DFT results

When KCaBi (space group Pnma) is calculated with HSE06, the calculated minimum direct band gap is 1.42 eV.

We ran HSE (25% exact exchange in Si, 33% in Ge) defect energies with mass action on a crystal of silicon grown at 1200 °C with boron impurities at a density of 10^20.47 cm⁻³ and found that its common logarithm of the number of holes per cubic centimeter is 20.47, its log₁₀ of the concentration of compensating charges in cm⁻³ is 12.99, its log₁₀ of the solute saturation concentration in cm⁻³ is 19.68 and its dopant chemical potential relative to saturation is 0.465 eV.

When Ba4Al5 (space group P63/mmc) is calculated with r²SCAN, the V/N is 32.2 Å^3/atom.

When NbRuBi (space group I4/mmm) is calculated with r²SCAN+rVV10, the V/N is 21.9 Å^3/atom.